YSH (P-6m2), -0.8% biaxial strain in the (11-20) plane by HSE → computed energy gap 2.47 eV
Y<sub>4</sub>C<sub>2</sub>SbAs (P-6m2, no. 187) by r²SCAN → computed energy gap 0.00 eV
SrClI (P4/nmm) by evGW0@r²SCAN → computed energy gap 6.41 eV
Ti2VGeSi5 (C2) by HSE → computed energy gap 0.00 eV
CdBeZn<sub>2</sub>S<sub>4</sub> (R3m, no. 160), using the MgBeZn<sub>2</sub>S<sub>4</sub> cell parameters by HSE12 → computed energy gap 3.43 eV
K<sub>2</sub>SCl<sub>6</sub> (Fm-3m, no. 225) by HSE → computed energy gap 2.92 eV
CuCd<sub>2</sub>GaSe<sub>4</sub> (I-4, no. 82), using the CuCd<sub>2</sub>GaS<sub>4</sub> cell parameters by HSE → computed energy gap 1.70 eV
YTi2Mn3 (P4/mmm) by PBEsol+DMFT → computed energy gap 0.00 eV
LiLuC<sub>2</sub>O<sub>6</sub> (R-3, no. 148) by HSE → computed energy gap 6.57 eV
Zr<sub>5</sub>Ag (P4/mmm, no. 123) by GGA-PBEsol → computed energy gap 0.00 eV
BaSnS<sub>2</sub> (P2<sub>1</sub>/m, no. 11) by TASK → computed energy gap 1.45 eV; vs lab value: BaSnS2 (monoclinic, P21/c): band gap 2.4 eV
Ca2Zn2SiAs (P-6m2) by SG4 → computed energy gap 0.00 eV
NiCo<sub>4</sub>Pd (P2/m, no. 10) by GGA-PBEsol → computed energy gap 0.00 eV
NiAgIn<sub>4</sub> (P4/mmm, no. 123), under 6 GPa by r²SCAN-L → computed energy gap 0.00 eV
MoNi<sub>2</sub>Al (P4/mmm, no. 123) by vdW-DF-C09 → computed energy gap 0.00 eV
KPbSb (P6<sub>3</sub>mc, no. 186) by GGA-PBEsol → computed energy gap 0.25 eV